Task: estimate the rMS-RPBEl result for Ru2Rh2Co (Immm) (remark: doubtful: it includes the strain energy of another functional's geometry).
Answer: ΔEf 0.1 eV/atom